DFT results

| Compound | Symmetry | System | Method | Remark | ⁹¹Zr anisotropic hyperfine coupling constant b (A∥ = a + 2b) [MHz] |
|---|---|---|---|---|---|
| monoclinic zirconium dioxide | P2₁/c, no. 14 | Sr_Zr–C_O pair, charge -1, spin 1/2, on the O site with 3 Zr at a mean 2.09 Å, about C1 symmetry, nucleus: Zr with 6 O at 2.04 to 2.32 Å and 1 C at 2.27 Å, 2.27 Å from the atom with the most spin | r²SCAN on HSE06 geometries | the isotropic part lacks core polarization; in a test radical the isotropic part was over 25% off the all-electron value | -1.15 |